DFT results

Q: What does Stillinger-Weber (force field) give for ZnHgSeTe [R3m, no. 160] (remark: without LO-TO splitting)?
A: The highest optical phonon frequency at Γ is 306 cm⁻¹.

Q: What does EAM (force field) give for CoCuAl3 [P3m1] (remark: without LO-TO splitting)?
A: The highest optical phonon frequency at Γ is 319 cm⁻¹.